DFT results

Compound, System, Functional, Distance between the central Ba atom and a coordinating I atom [Å], θ_I-Ba-I [deg]
gaseous BaI2, name: barium diiodide, ωB97X-D3(BJ), 3.034, 136